Calculated properties

Q: What does r2SCAN+rVV10 give for Nb₃SeI₃Br₄ (P3m1)?
A: The Nb-projected mean phonon frequency is 196 cm-1, the Se-projected mean phonon frequency is 188 cm-1, the I-projected mean phonon frequency is 103 cm-1 and the Br-projected mean phonon frequency is 131 cm-1.